First-principles data

At the r2SCAN+rVV10 level, the reaction ZrCp(NMe2)3 → Zr(C5H5)(NMe2)2* + NMe2* (dissociative adsorption) on bare siloxane-terminated α-quartz SiO2(0001) (simulation cell of area 1.44 nm²) (remark: another bond may react more easily; may be largely strain) shows a post-reaction bond distance R(Zr-O) of the newly formed bond of 2.05 Å and a post-reaction bond distance R(N-Si) of the newly formed bond of 1.71 Å.